PBEsol run on orthorhombic perovskite LaGaO₃, +3% shear, axes [001] and [010] finished: E_strain = 3.110 meV per atom, τ_shear = 2.825 GPa
r²SCAN run on Be3HgTe4 [P-43m], -1.5% biaxial strain in the (110) plane finished: E_strain = 3.891 meV per atom, mean in-plane stress (negative in compression) = -1.639 GPa
PET-MAD-S 1.6+D3(BJ) (machine-learned potential) run on BeZnGe2As4 [I-4], +4.5% shear strain between [100] and [001] finished: E_strain = 7.796 meV per atom, τ_shear = 2.648 GPa
r²SCAN run on tetragonal silver zinc lead sulfide (Ag₂ZnPbS₄) [I4̄], (001)-plane biaxial strain: -1.5%, cell clamped out of plane finished: E_strain = 4.376 meV per atom, mean in-plane stress (negative in compression) = -2.044 GPa
r²SCAN+D3(BJ) run on rhombohedral Bi2Se3 [R-3m], -4.5% uniaxial strain along [0001] finished: E_strain = 6.120 meV per atom, stress along the uniaxial loading direction (positive for tension) = -1.551 GPa
PBEsol run on rhombohedral In₃Al₂Sb₂As₃ [R3m], under uniaxial strain of +1% in the [11̄00] direction finished: E_strain = 0.356 meV per atom, stress along the uniaxial loading direction (positive for tension) = 0.559 GPa
r²SCAN+D3(BJ) run on CuAu-ordered CuInS2 [P-4m2], +1% biaxial strain in the (001) plane, other dimensions held finished: E_strain = 1.703 meV per atom, mean in-plane stress (negative in compression) = 1.607 GPa
CHGNet 0.3.0 (machine-learned potential) run on rhombohedral Sr-Pd-Cu compound Sr₂PdCu [R3m], biaxially strained by -1% in the (112̄0) plane finished: E_strain = 0.562 meV per atom, mean in-plane stress (negative in compression) = -0.280 GPa
PET-OMat-S (machine-learned potential) run on c-Zr3N4 [I-43d], +1% biaxial strain in the (110) plane, other dimensions held finished: E_strain = 2.939 meV per atom, mean in-plane stress (negative in compression) = 4.010 GPa
PET-OMat-S (machine-learned potential) run on B1 BaO, +4.5% shear, axes [001] and [110] finished: E_strain = 5.071 meV per atom, τ_shear = 1.642 GPa
r²SCAN+D3(BJ) run on tetragonal Ir-In compound IrIn₆ [P4/mmm], biaxially strained by -3% in the (001) plane (remark: doubtful) finished: E_strain = 10.85 meV per atom
r²SCAN run on CuHg2InSe4 [I-4], +0.5% biaxial strain in the (001) plane finished: E_strain = 0.199 meV per atom, mean in-plane stress (negative in compression) = 0.237 GPa
PET-OMAD-S (machine-learned potential) run on In3AlNSb3 [Amm2], +3% shear strain between [010] and [001] finished: E_strain = 1.590 meV per atom, τ_shear = 0.674 GPa
r²SCAN+D3(BJ)-ATM run on β-ZnMoO₄, +3% axial strain along [001] at fixed cross-section finished: E_strain = 8.278 meV per atom, stress along the uniaxial loading direction (positive for tension) = 7.978 GPa
r²SCAN run on palmierite-type Ba₃Nb₂O₈, (0001)-plane biaxial strain: -2.4%, cell clamped out of plane finished: E_strain = 9.415 meV per atom, mean in-plane stress (negative in compression) = -3.815 GPa
r²SCAN run on trigonal sodium indium selenide (NaInSe₂) [P3̄m1], biaxially strained by -1% in the (0001) plane finished: E_strain = 1.806 meV per atom, mean in-plane stress (negative in compression) = -1.214 GPa